ordered Ge0.75Si0.25C [Pm], substitutional tin on the silicon site, 1 in every 4 substituted | r2SCAN | unit-cell edge length a: 4.638 Å | lattice constant b: 2.876 Å | unit-cell parameter c: 7.622 Å | avg. dopant–NN distance: 2.246 Å | relative change in mean atomic volume: 4.053 %
Fe2CoPt3 [P4/mmm], Ni substituting for Fe (site 2 of 2), 12.5% Ni | r2SCAN | unit-cell edge length a: 2.708 Å | unit-cell parameter c: 22.34 Å | doped-site bond distance d_avg, averaged over the 12 nearest neighbours: 2.669 Å | relative change in mean atomic volume: -0.374 %
Mo2Ru3Co2 [P3m1], substitutional tungsten on the molybdenum site (site 2 of 4), 8.33% W-doped | PBEsol | unit-cell edge length a: 2.688 Å | unit-cell parameter c: 29.48 Å | doped-site bond distance d_avg, averaged over the 12 nearest neighbours: 2.739 Å | relative change in mean atomic volume: 0.129 %
Fe5Si [P4/mmm], As substituting for Si, 1 in 4 | PBEsol | unit-cell edge length a: 2.809 Å | unit-cell parameter c: 8.230 Å | doped-site bond distance d_avg, averaged over the 8 nearest neighbours: 2.397 Å | relative change in mean atomic volume: 1.315 %